DFT (r2SCAN) run on Zr3SiN (space group Cmcm) finished: interband ε2 (0.5 eV) = 42, interband ε2 (0.75 eV) = 34, interband ε2 (1 eV) = 30, interband ε2 (1.25 eV) = 28, interband ε2 (1.5 eV) = 22, interband ε2 (2 eV) = 16